First-principles data

tetragonal WRu$_3$(1 0 0) surface (space group #139), 7.6 Å thin film by AM05 → calculated energy gap 0.00 eV
orthorhombic Ag$_3$PTe$_4$(1 0 0) surface (space group #31), 8.6 Å thin film by HSE03 → calculated energy gap 1.44 eV
TaMo5 (space group P-3m1) by LDA → calculated energy gap 0.00 eV
KLiMgO2 (space group C2/m) by HISS → calculated energy gap 6.02 eV
Pt$_5$Ni$_4$, (001)-oriented film, roughly 8 Å in thickness, a {210} face of the cubic parent, outermost nickel substituted with gold by PBEsol → calculated energy gap 0.00 eV
tetragonal TiW$_2$(1 0 0) surface (space group #139), 11.0 Å thin film by HSE06 → calculated energy gap 0.00 eV
orthorhombic Pb$_2$Sb$_2$O$_4$ICl (space group #38) by r2SCAN+rVV10 → calculated energy gap 2.14 eV
hexagonal TiCrAlC(11-20) surface (space group #187), 4.4 Å thin film by r2SCAN → calculated energy gap 0.00 eV